DFT results

crystal; system; functional; remark; result
Co₃(CO)₉Se(s); molecular crystal, space group P-1, 2 formula units per primitive cell; r2SCAN+rVV10//rev-vdW-DF2; the same calculation in rev-vdW-DF2 missed its lab check on differences between like compounds; "vibrationless sublimation energy Δ_subE at 0 K 115.0 kJ/mol; enthalpy of sublimation at 298 K, estimated as the static sublimation energy minus 2RT 110.0 kJ/mol"
solid-state Mg(C₇H₁₇N)(C₅H₅)₂ whose C₇H₁₇N unit is written CC(C)C(N)C(C)C in SMILES; molecular crystal, space group C2/c, 4 formula units per primitive cell; PBE0-D4//rev-vdW-DF2; the same calculation in rev-vdW-DF2 missed its lab check on differences between like compounds; "vibrationless sublimation energy Δ_subE at 0 K 115.2 kJ/mol; enthalpy of sublimation at 298 K, estimated as the static sublimation energy minus 2RT 110.2 kJ/mol; dispersion component (D4) of the static energy of sublimation 109.9 kJ/mol"
sublimation Zn2(C8H18NO)2(Et)2(s) → Zn2(C8H18NO)2(Et)2(g) (C8H18NO has SMILES CC(CC(C)(C)[O-])N(C)C); molecular crystal, space group P-1, 1 formula unit per primitive cell; PBE0-D4//rev-vdW-DF2; the same calculation in rev-vdW-DF2 missed its lab check on differences between like compounds; "vibrationless sublimation energy Δ_subE at 0 K 117.6 kJ/mol; sublimation enthalpy ΔH_sub at 298 K 114.1 kJ/mol; dispersion component (D4) of the static energy of sublimation 131.1 kJ/mol"
solid Cu(C5H2F7N2)2 (C5H2F7N2 has SMILES N=C(C(F)=C([NH-])C(F)(F)F)C(F)(F)F); molecular crystal, space group P-1, 4 formula units per primitive cell; r2SCAN+rVV10//rev-vdW-DF2; the same calculation in rev-vdW-DF2 missed its lab check on differences between like compounds; "vibrationless sublimation energy Δ_subE at 0 K 147.6 kJ/mol; enthalpy of sublimation at 298 K, estimated as the static sublimation energy minus 2RT 142.6 kJ/mol"
sublimation of VOF₃; layered structure, space group P21/c, 4 formula units per primitive cell; r2SCAN-D4//rev-vdW-DF2; "the same calculation in rev-vdW-DF2 missed its lab check on differences between like compounds; the volume may be wrong, to judge by measurements"; "vibrationless sublimation energy Δ_subE at 0 K 63.4 kJ/mol; sublimation enthalpy ΔH_sub at 298 K 58.9 kJ/mol; dispersion component (D4) of the static energy of sublimation 17.4 kJ/mol"
the sublimation Cu2(C11H23N2O)2(s) → Cu2(C11H23N2O)2(g) (C11H23N2O has SMILES CC(C)N=C([N-]C(C)C)OC(C)(C)C); molecular crystal, space group Pbca, 4 formula units per primitive cell; r2SCAN+rVV10//rev-vdW-DF2; the same calculation in rev-vdW-DF2 missed its lab check on differences between like compounds; "vibrationless sublimation energy Δ_subE at 0 K 173.6 kJ/mol; sublimation enthalpy ΔH_sub at 298 K 169.5 kJ/mol"
solid Hf(C6H10NO)2(NEt2)2 (C6H10NO has SMILES CN=C(C)C=C(C)[O-]); molecular crystal, space group C2/c, 2 formula units per primitive cell, hypothetical packing copied from the Zr analogue; r2SCAN-D4//rev-vdW-DF2; the same calculation in rev-vdW-DF2 missed its lab check on differences between like compounds; "vibrationless sublimation energy Δ_subE at 0 K 119.8 kJ/mol; enthalpy of sublimation at 298 K, estimated as the static sublimation energy minus 2RT 114.8 kJ/mol; dispersion component (D4) of the static energy of sublimation 82.4 kJ/mol"
solid Zr(C8H16NO)4 (C8H16NO has SMILES CC(C)N=C([O-])C(C)(C)C); molecular crystal, space group Cc, 2 formula units per primitive cell; r2SCAN-D4//rev-vdW-DF2; the same calculation in rev-vdW-DF2 missed its lab check on differences between like compounds; "vibrationless sublimation energy Δ_subE at 0 K 136.3 kJ/mol; sublimation enthalpy ΔH_sub at 298 K 132.9 kJ/mol; dispersion component (D4) of the static energy of sublimation 104.4 kJ/mol"
the sublimation Al2(C9H10NO)2(Me)4(s) → Al2(C9H10NO)2(Me)4(g) (C9H10NO has SMILES [O-]C1CCCc2cccnc21); molecular crystal, space group C2, 1 formula unit per primitive cell, an ordered model of a disordered crystal; r2SCAN-D4//rev-vdW-DF2; the same calculation in rev-vdW-DF2 missed its lab check on differences between like compounds; "vibrationless sublimation energy Δ_subE at 0 K 168.5 kJ/mol; enthalpy of sublimation at 298 K, estimated as the static sublimation energy minus 2RT 163.6 kJ/mol; dispersion component (D4) of the static energy of sublimation 102.2 kJ/mol"
solid Hf(C11H19NSi)Cl2 (C11H19NSi has SMILES CC(C)(C)[N-][Si](C)(C)c1ccc[cH-]1); molecular crystal, space group P-1, 2 formula units per primitive cell, hypothetical packing copied from the Ti analogue, an ordered model of a disordered crystal; rev-vdW-DF2; "this method missed its lab check on differences between like compounds; this functional's sublimation energies depend on the pseudopotentials"; "vibrationless sublimation energy Δ_subE at 0 K 106.3 kJ/mol; enthalpy of sublimation at 298 K, estimated as the static sublimation energy minus 2RT 101.3 kJ/mol; E_coh (relative to isolated molecules at the in-crystal geometry) 109.9 kJ/mol; energy change upon gas-phase geometry optimization of a molecule extracted from the crystal -3.6 kJ/mol"
solid Nb(acac)(OEt)4; molecular crystal, space group P21/c, 4 formula units per primitive cell, hypothetical packing copied from the Ta analogue; r2SCAN-D4//rev-vdW-DF2; the same calculation in rev-vdW-DF2 missed its lab check on differences between like compounds; "vibrationless sublimation energy Δ_subE at 0 K 119.5 kJ/mol; enthalpy of sublimation at 298 K, estimated as the static sublimation energy minus 2RT 114.6 kJ/mol; dispersion component (D4) of the static energy of sublimation 66.3 kJ/mol"
sublimation Ga2(C3H7S)6(s) → Ga2(C3H7S)6(g) (C3H7S has SMILES CC(C)[S-]); molecular crystal, space group P-1, 1 formula unit per primitive cell, hypothetical packing copied from the Al analogue, an ordered model of a disordered crystal; PBE0-D4//rev-vdW-DF2; the same calculation in rev-vdW-DF2 missed its lab check on differences between like compounds; "vibrationless sublimation energy Δ_subE at 0 K 141.2 kJ/mol; enthalpy of sublimation at 298 K, estimated as the static sublimation energy minus 2RT 136.3 kJ/mol; dispersion component (D4) of the static energy of sublimation 155.9 kJ/mol"
solid C2H4Cl6Si2 (SMILES Cl[Si](Cl)(Cl)CC[Si](Cl)(Cl)Cl); molecular crystal, space group P21/c, 2 formula units per primitive cell; r2SCAN+rVV10//rev-vdW-DF2; the same calculation in rev-vdW-DF2 missed its lab check on differences between like compounds; "vibrationless sublimation energy Δ_subE at 0 K 87.2 kJ/mol; sublimation enthalpy ΔH_sub at 298 K 82.8 kJ/mol"
solid Ga(PMe3)H3; molecular crystal, space group P21/m, 2 formula units per primitive cell; rev-vdW-DF2; "this method missed its lab check on differences between like compounds; this functional's sublimation energies depend on the pseudopotentials"; "vibrationless sublimation energy Δ_subE at 0 K 80.4 kJ/mol; sublimation enthalpy ΔH_sub at 298 K 74.9 kJ/mol; E_coh (relative to isolated molecules at the in-crystal geometry) 89.5 kJ/mol; energy change upon gas-phase geometry optimization of a molecule extracted from the crystal -9.0 kJ/mol"
bulk crystalline lead acetylacetonate [Pb(acac)2]; molecular crystal, space group P21/c, 4 formula units per primitive cell; r2SCAN+rVV10//rev-vdW-DF2; the same calculation in rev-vdW-DF2 missed its lab check on differences between like compounds; "vibrationless sublimation energy Δ_subE at 0 K 135.8 kJ/mol; sublimation enthalpy ΔH_sub at 298 K 131.4 kJ/mol"
solid Cr(C5H4Me)2; molecular crystal, space group P21/c, 4 formula units per primitive cell; r2SCAN-D4//rev-vdW-DF2; the same calculation in rev-vdW-DF2 missed its lab check on differences between like compounds; "vibrationless sublimation energy Δ_subE at 0 K 85.3 kJ/mol; enthalpy of sublimation at 298 K, estimated as the static sublimation energy minus 2RT 80.4 kJ/mol; dispersion component (D4) of the static energy of sublimation 53.4 kJ/mol"